Calculated properties

With r2SCAN, we obtain for Cs₂LiAgF₆ [P3̄m1, trigonal] a μ_0M_s of 0.13 T.
With r2SCAN+U, we obtain for Na4UMo4O16 [I41/a] a μ_0M_s of 0.062 T.
Calculations on LaCrFeC₂ [I4̄m2, tetragonal] with r2SCAN yield a μ_0M_s of 0.49 T and a P(EF) of -22 %.
With r2SCAN+U, we obtain for Li3Mn5Cr3O16 [Cm] a μ_0M_s of 0.77 T.
Calculations on Co₃Ni₆Pt [P2₁/m, monoclinic] with r2SCAN yield a μ_0M_s of 1.13 T and a P(EF) of -74 %.
Calculations on V₃TeI₄Cl₃ [Cm, monoclinic] with r2SCAN+U+rVV10 yield a μ_0M_s of 0.22 T.
Calculations on C18H20CuN2O10S2 [P-1] with r2SCAN+rVV10 yield a μ_0M_s of 0.023 T.
With r2SCAN+U, we obtain for K₃Cu₂CrCl₉ [P3̄m1, trigonal] a μ_0M_s of 0.14 T and a P(EF) of -100 %.
With r2SCAN, we obtain for Ni₃Cu [Cmmm, orthorhombic] a μ_0M_s of 0.49 T and a P(EF) of -67 %.
Calculations on Mn₅CrO₁₂ [C2/m, monoclinic] with r2SCAN+U+rVV10 yield a μ_0M_s of 1.05 T.
With r2SCAN+U, we obtain for LaCe(AsO₄)₂ [I4̄m2, tetragonal] a μ_0M_s of 0.065 T.
With r2SCAN, we obtain for MnPt9Sb2 [P4/mmm] a μ_0M_s of 0.32 T and a P(EF) of -22 %.